{"formula": "monoclinic BiNiF₅", "sg": "#15", "xc": "r2SCAN+U and HSE06", "total (electronic + ionic) dielectric constant": 11.5}
{"formula": "AuAsS", "sg": "Pca21", "xc": "r2SCAN and r2SCAN+rVV10", "total (electronic + ionic) dielectric constant": 16.2}
{"formula": "tetragonal AgCu₂PSe₄", "sg": "#121", "xc": "r2SCAN", "total (electronic + ionic) dielectric constant": 13.3}
{"formula": "orthorhombic ZnScInS₄", "sg": "#74", "xc": "r2SCAN", "total (electronic + ionic) dielectric constant": 14.4}
{"formula": "monoclinic EuSnF₇", "sg": "#4", "xc": "r2SCAN and HSE06", "total (electronic + ionic) dielectric constant": 6.7}
{"formula": "tetragonal Ba₂Sr₂P₂O", "sg": "#139", "xc": "r2SCAN and r2SCAN+rVV10", "total (electronic + ionic) dielectric constant": 30.3}
{"formula": "NiGe(BO3)2", "sg": "R-3", "xc": "r2SCAN+U and HSE06", "total (electronic + ionic) dielectric constant": 8.1}
{"formula": "monoclinic SrGe₃Se₄", "sg": "#6", "xc": "r2SCAN and r2SCAN+rVV10", "total (electronic + ionic) dielectric constant": 26.0}